Computed values

triclinic Mn$_{2}$Si$_{3}$O$_{8}$ (P$\bar{1}$, #2) was studied in HSE06 hybrid DFT, where its calculated minimum vertical gap between the valence and conduction bands equals 4.84 eV.

orthorhombic LuTiO$_{3}$ (Pnma, #62) was studied in r2SCAN+U (remark: not an altermagnet), where its current spin polarization along the optimal direction equals 0.00 %, its maximal altermagnetic spin-splitting energy equals 0.00 eV and its mean altermagnetic band splitting equals 0.000 eV.

Within r2SCAN+rVV10, MgIBr (P3m1) is found to have a volume per atom of 30.4 Å³ per atom.

Within r2SCAN meta-GGA, orthorhombic YAl$_{3}$N$_{4}$ (Pmc2$_{1}$, #26) is found to have a formation energy from the elements of -1.67 eV per atom.

W3CrPt8 (Pmmm) was studied in r2SCAN meta-GGA, where its rigidity modulus equals 132 GPa and its Young's modulus E equals 344 GPa.

trigonal BaCr$_{5}$Fe$_{3}$ (P$\bar{3}$m1, #164) was studied in r2SCAN meta-GGA, where its formation energy from the elements equals 0.10 eV per atom.

the (110) tetragonal In$_{2}$SnTe surface (I$\bar{4}$2d, #122) was studied in r2SCAN+rVV10, where its ionization potential equals 4.67 eV.

Within r2SCAN meta-GGA, orthorhombic Cu$_{3}$MnGa$_{2}$Se$_{6}$ (Fdd2, #43) is found to have a largest site-resolved magnetic moment of 4.10 μB, a volume magnetization μ$_{0M}$ of 0.18 T, an absolute DOS spin polarization at E$_{F}$ of 98 % and an energy of the lowest non-ferromagnetic order relative to the ferromagnetic state of 30 meV per magnetic atom.

rhombohedral AlSiSe (R$\bar{3}$m, #166) was studied in r2SCAN+rVV10, where its bulk modulus B equals 39 GPa.

Within derived from VASP (r2SCAN) and from the RPA on formation and cohesion (on r2SCAN's orbitals), rhombohedral Co$_{3}$AlO$_{6}$ (R3, #146) is found to have an abs(ΔE$_{f}$(RPA) − ΔE$_{f}$(DFT)) of 0.08 eV per atom.

monoclinic CaBiFeO$_{4}$ (Pc, #7) was studied in r2SCAN+U, where its volume per atom equals 14.3 Å³ per atom.

Within r2SCAN meta-GGA, triclinic SrMo$_{2}$O$_{5}$ (P$\bar{1}$, #2) is found to have a volume per atom of 14.1 Å³ per atom.

hexagonal TaRu$_{7}$ (P$\bar{6}$m2, #187) was studied in isotropic Eliashberg theory in r2SCAN, where its r2SCAN superconducting transition temperature from isotropic Eliashberg theory equals 6.9 K.

tetragonal Ba$_{2}$CrMn$_{2}$P$_{2}$O$_{2}$ (I$\bar{4}$m2, #119) was studied in r2SCAN meta-GGA, where its rigidity modulus equals 53 GPa and its Young's modulus E equals 128 GPa.

Within r2SCAN meta-GGA, monoclinic Sr$_{4}$CoFeN$_{4}$ (P2$_{1}$/m, #11) is found to have a crystal density of 4.55 g cm⁻³, an E$_{hull}$ (compound itself excluded from the hull) of 18 meV/atom, a cohesive energy of 4.30 eV per atom and a D(E$_{F}$) of 0.07 per eV per atom.

The (2-1-12) surface of Na3PbTi2(CN2)6 (P-31m) was studied in r2SCAN meta-GGA, where its surface energy equals 0.32 J/m².

trigonal Cr$_{2}$InAs$_{3}$ (P3, #143) was studied in r2SCAN+rVV10, where its volume per atom equals 21.2 Å³ per atom.

MgTa2N4 (P4122) was studied in r2SCAN meta-GGA, where its magnetic moment per atom equals 0.00 Bohr magnetons per atom.

Within r2SCAN meta-GGA, tetragonal Co$_{2}$RuGa$_{4}$ (P4/mmm, #123) is found to have a calculated E$_{gap}$ of 0.00 eV.

tetragonal V$_{2}$GaSn (I4/mcm, #140) was studied in r2SCAN meta-GGA, where its calculated E$_{gap}$ equals 0.00 eV.

Within r2SCAN+rVV10, orthorhombic PNO$_{5}$ (Pmna, #53) is found to have a calculated E$_{gap}$ of 1.86 eV.

Within r2SCAN meta-GGA, cubic Li$_{3}$MgNiZn$_{3}$P$_{4}$ (P$\bar{4}$3m, #215) (remark: the magnetic order is undecided) is found to have a magnetic moment per atom of 0.00 Bohr magnetons per atom.

Within r2SCAN meta-GGA, cubic LaTbMgAl (F$\bar{4}$3m, #216) is found to have a bulk modulus B of 49 GPa.

Within r2SCAN meta-GGA, the (110) surface of Mg2AsN3 (Cmc21) is found to have a surface energy of 1.68 J/m².

hexagonal Li$_{5}$Ni$_{4}$N$_{4}$ (P$\bar{6}$m2, #187) was studied in PBEsol+DMFT at 600 K with a fixed double counting, paramagnetic, where its charge gap of the paramagnetic DMFT solution equals 0.0 eV, its DFT+DMFT mass enhancement factor equals 1.50, its coefficient of the T-linear electronic heat capacity per formula unit in DMFT equals 15.1 mJ/(mol K²), its largest instantaneous local magnetic moment along one axis from DMFT equals 1.15 μB and its largest persistent on-site moment along one axis in the paramagnetic DMFT solution equals 0.20 μB.

cubic ZrOsTe (F$\bar{4}$3m, #216) was studied in r2SCAN meta-GGA, where its magnetic moment per atom equals 0.00 Bohr magnetons per atom.

Within r2SCAN+rVV10, monoclinic RuSF$_{2}$ (P2$_{1}$, #4) is found to have a volume per atom of 14.7 Å³ per atom.

orthorhombic CsZnBi (Cmcm, #63) was studied in r2SCAN meta-GGA, where its formation energy from the elements equals -0.28 eV per atom.

Within r2SCAN+rVV10, tetragonal NpPd$_{2}$Sb (P4/mmm, #123) is found to have a largest site-resolved magnetic moment of 3.68 μB, a volume magnetization μ$_{0M}$ of 0.59 T, an absolute DOS spin polarization at E$_{F}$ of 10 % and an energy of the lowest non-ferromagnetic order relative to the ferromagnetic state of 11 meV per magnetic atom.

Y6RhO12 (R-3) was studied in r2SCAN meta-GGA, where its rigidity modulus equals 68 GPa and its Young's modulus E equals 177 GPa.

hexagonal TaFeB (P$\bar{6}$2m, #189) (double counting: fixed, bands: r2scan, kelvin: 600) was studied in r2SCAN+DMFT at 600 K with a fixed double counting, paramagnetic, where its charge gap of the paramagnetic DMFT solution equals 0.0 eV, its largest persistent on-site moment along one axis in the paramagnetic DMFT solution equals 0.40 μB and its largest instantaneous local magnetic moment along one axis from DMFT equals 1.71 μB.

BaMn3Se4 (Cmcm) was studied in r2SCAN meta-GGA, where its volume per atom equals 24.2 Å³ per atom.